Calculated properties

Q: What does r2SCAN give for elpasolite Cs₂KInF₆?
A: The shear modulus G is 18 GPa and the modulus of elasticity in tension is 47 GPa.

Q: What does r2SCAN give for Ca₂Cu₇ [R3̄m]?
A: The shear modulus G is 33 GPa and the modulus of elasticity in tension is 88 GPa.

Q: What does r2SCAN+U give for Ac₃Fe₂O₉ [P3̄m1]?
A: The shear modulus G is 59 GPa and the modulus of elasticity in tension is 156 GPa.

Q: What does r2SCAN give for BiZn₂VO₆ [P1̄]?
A: The shear modulus G is 34 GPa and the modulus of elasticity in tension is 89 GPa.

Task: estimate the r2SCAN+U result for NiCrO₄·H₂O [C2/c].
Answer: shear modulus G 26 GPa and modulus of elasticity in tension 65 GPa

Q: What does r2SCAN give for Cu₂ZnGeTeS₃ [P1]?
A: The shear modulus G is 34 GPa and the modulus of elasticity in tension is 88 GPa.

Q: What does r2SCAN give for Y3Mg2Os [Cmmm]?
A: The shear modulus G is 32 GPa and the modulus of elasticity in tension is 80 GPa.

Task: estimate the r2SCAN result for FeCo₄Ni₄ [I4/mmm].
Answer: shear modulus G 83 GPa and modulus of elasticity in tension 222 GPa

Task: estimate the r2SCAN+rVV10 result for AgIn₃As₂S₂ [P4̄m2].
Answer: shear modulus G 19 GPa and modulus of elasticity in tension 53 GPa

Task: estimate the r2SCAN result for CsCl-type LuMg.
Answer: shear modulus G 31 GPa and modulus of elasticity in tension 76 GPa

Task: estimate the r2SCAN result for Cr₃Rh₇ [Amm2].
Answer: shear modulus G 111 GPa and modulus of elasticity in tension 285 GPa

Task: estimate the r2SCAN+U result for MnTi₂S₆ [P3̄m1].
Answer: shear modulus G 20 GPa and modulus of elasticity in tension 49 GPa

Task: estimate the r2SCAN result for magnesium scandium sulfide [Fd3̄m].
Answer: shear modulus G 29 GPa and modulus of elasticity in tension 78 GPa

Q: What does r2SCAN give for Ti3PtN [Cmcm]?
A: The shear modulus G is 97 GPa and the modulus of elasticity in tension is 251 GPa.

Q: What does r2SCAN give for Zr4ZnSi [P4/mcc]?
A: The shear modulus G is 52 GPa and the modulus of elasticity in tension is 135 GPa.

Q: What does r2SCAN give for hexavanadium tridecaoxide [C2/m]?
A: The shear modulus G is 74 GPa and the modulus of elasticity in tension is 197 GPa.